Formula  Symmetry  System  Theory  Remark  Result
polar orthorhombic HfO2 (space group 29) with cation-site Mg at 6.25% and compensating O vacancies on 3.12% of the O sublattice  -  (111) layer under equibiaxial strain of +2%, one Hf30Mg2O62 special quasi-random cell, domain-wall-free switching with interchange of spacer and polar sublayers  r2SCAN+rVV10  not checked against measurements; another path to the same state is lower  barrier height for polarization switching 82.7 meV per formula unit
HfZrO4  Pc  Ga on Hf's site next to W on Hf's site, polar orthorhombic phase, Hf and Zr in alternate (001) planes, charge +1  DFT (r2SCAN)  -  Bader partial charge q on one oxygen atom lying 1.0 Å from the defect center -1.28 e; Bader partial charge q on one oxygen atom lying 1.5 Å from the defect center -1.16 e; Bader partial charge q on one oxygen atom lying 2.3 Å from the defect center -1.25 e; Bader partial charge q on one oxygen atom lying 2.5 Å from the defect center -1.33 e; Bader partial charge q on one oxygen atom lying 2.8 Å from the defect center -1.31 e; Bader charge of one O atom 2.9 Å from the defect center (lower value of the 2 types at that distance) -1.32 e
clean (111) surface of copper  -  O atom (bonded to C and Ti, and to Cu of the surface; one of 3 alike) of intact adsorbed Ti(OiPr)4, coverage = 0.67/nm2  RPBE ΔSCF on r2SCAN+rVV10 geometries  its lab check passed, but had no case like this  O 1s binding energy (referenced to the Fermi level, calibrated to one measured line) 531.60 eV
SiH(CH3)3* dissociation into SiH(CH3)2* and CH3* on Si-precovered Mo(110) (10.7 Si/nm²)  -  slab cell with a surface area of 1.12 nm²  harmonic transition-state theory on r2SCAN+rVV10//rev-vdW-DF2  the same calculation in rev-vdW-DF2 missed its lab check on clean surfaces' barriers; may be too fast, as any rise to the separated fragments isn't counted  log10 of the forward rate constant in s⁻¹ at 200 °C 0.5; log10 of the forward rate constant in s⁻¹ at 300 °C 2.5; log10 of the forward rate constant in s⁻¹ at 400 °C 3.9; log10 of the reaction probability per gas-surface collision at 300 °C -9.3
one adsorbed Ti atom on an Nb(110) substrate  -  -  transition-state theory on r2SCAN+rVV10  this method missed its lab check on barriers; functionals disagree on its spin; only a scale, as the barrier is under 3 kT  hopping rate per path in the easiest direction at 250 °C 1.2e+11 s⁻¹; hopping rate per path in the easiest direction at 400 °C 2.2e+11 s⁻¹
gas-phase abstraction TiCpCl3 + SiCl3 → TiCpCl2 + SiCl4  -  -  CCSD(T)//ωB97X-D3(BJ)  the same calculation in ωB97M-V missed its lab check on transition metals' reaction enthalpies  reaction enthalpy ΔH_r (298 K) -104.2 kJ mol⁻¹
hydroxylated monoclinic ZrO2(001) surface (7.5 bridging OH/nm²)  -  C atom (in C9H24N3Zr; bonded to 3 H and C; one of 3 alike) of the adsorbed product of the step O-H* + Zr(NEtMe)4 → O-Zr(NEtMe)3* + HNEtMe, coverage = 0.93/nm2  r2SCAN ΔSCF on r2SCAN+rVV10 geometries  not checked against measurements; the product may have lower forms  C 1s CLS referenced to C bonded to 3 H and C in the free Zr(NEtMe)4 molecule -0.47 eV; initial-state part of the C 1s shift (relative to C bonded to 3 H and C in gaseous Zr(NEtMe)4) 0.60 eV; final-state (screening) part of the C 1s shift (relative to C bonded to 3 H and C in gaseous Zr(NEtMe)4) -1.07 eV
non-crystalline In–Ga–Zn oxide with [In]:[Ga]:[Zn] = 2:1:2  -  Ga atom (bonded to 4 O; 3.36 Å from the defect) at an O vacancy (charge 0; the missing O was bonded to 2 Ga and 1 Zn; nearest metals Ga at 1.3 Å, Zn at 1.9 Å, Ga at 2.7 Å, Zn at 2.8 Å and In at 3.4 Å)  DFT (r2SCAN)  not checked against measurements; a learned potential made the glass; includes a lasting rearrangement of the glass; with the core hole its sign may differ  initial-state Ga 1s core-level binding energy shift relative to the Ga average in the defect-free film -0.23 eV; change in the atom's initial-state Ga 1s binding energy on introducing the defect 0.06 eV
hydroxylated rutile SnO2(110) with 4.7 terminal OH and 4.7 bridging OH per nm²  -  reaction O-H* + InMe3 → O-InMe2* + CH4 (first ligand exchange), in-plane supercell area 1.29 nm²  RPBE//r2SCAN+rVV10  not checked against measurements; other bonds change too; sensitive to the slab's thickness  reaction energy after desorption of the gaseous product, relative to the separated reactants -1.29 eV; energy of the adsorbed products relative to the separated reactants, before desorption -1.19 eV; desorption energy of the gas-phase product -0.10 eV
monoclinic hafnium oxide  P2_1/c  H_i–Ca_Hf pair, net spin moment: 0 μB for charge +1, 1 μB for charge 0, metastable defect configuration for charge 0  HISS  one charge is never the lowest (negative U); from an extrapolated curve; such values missed their lab check  lattice relaxation energy in charge state +1, starting from the relaxed structure of charge state 0 3.86 eV
cubic CdTe (cadmium telluride)  F-43m  Na_i at the 30° Cd-core Shockley partial, Burgers vector 1/6⟨112⟩, line along ⟨110⟩, glide plane (111), core structure: glide set, unreconstructed, one defect per 18.5 Å of line  HSE06 on r2SCAN geometries  the same calculation in r2SCAN missed its lab check in Si; only the best place tried, as it's hardly bound or is repelled; includes the potential of a charged line, which depends on the cell  dislocation binding energy of the defect with charge +1, positive if attractive -0.10 eV
Nb-doped 2H-MoTe2 (P63/mmc) with 2% of Mo sites substituted (2.6×10²⁰ cm⁻³)  -  layered bulk, ordered neutral dopant array, undoped-host r2SCAN+rVV10 cell, -6m2 site  r2SCAN+rVV10  not checked against measurements  interatomic distance from Nb averaged over its first nearest neighbors (1NN) 2.768 angstrom; Nb off-centering distance 0.00 angstrom; mean nearest-neighbour distance at the substitution site in the pristine host 2.722 angstrom